Calculated properties

crystal	space group	functional	electronic DOS in a window of about ±0.4 eV centered on the Fermi energy [states/eV per atom]
Ta2VMo3	R-3m	HSE	0.502